crystal  space group  case  theory  remark  result
ruthenium monosilicide  Pm-3m  Sn in solid solution, rich limits set by the pure elements or spontaneous vacancies, ignoring other compounds  RPBE on r2SCAN geometries  the same calculation in r2SCAN missed its lab check  equilibrium activation energy of diffusion by Si vacancies, from its most stable site (Ru-rich) 1.99 eV; equilibrium activation energy of diffusion by Si vacancies, from its most stable site (Si-rich) 2.46 eV
NiSi2  Fm-3m  dissolved Rh, rich limits set by the pure elements or spontaneous vacancies, ignoring other compounds  optB86b-vdW on r2SCAN geometries  the same calculation in r2SCAN missed its lab check; may not be converged with the cell's size; this route is in doubt  equilibrium activation energy of diffusion by Si vacancies, from its most stable site (Ni-rich) 1.79 eV; equilibrium activation energy of diffusion by Si vacancies, from its most stable site (Si-rich) 2.93 eV
niobium disilicide  P6_222  Cd in solid solution, rich limits set by the pure elements or spontaneous vacancies, ignoring other compounds  optB86b-vdW on r2SCAN geometries  the same calculation in r2SCAN missed its lab check  equilibrium activation energy of diffusion by Si vacancies, from its most stable site (Nb-rich) 2.32 eV; equilibrium activation energy of diffusion by Si vacancies, from its most stable site (Si-rich) 3.12 eV
ZrSi2  Cmcm  dissolved Sn, rich limits set by the pure elements or spontaneous vacancies, ignoring other compounds  RPBE on r2SCAN geometries  the same calculation in r2SCAN missed its lab check  equilibrium activation energy of diffusion by Si vacancies, from its most stable site (Zr-rich) 0.87 eV; equilibrium activation energy of diffusion by Si vacancies, from its most stable site (Si-rich) 1.70 eV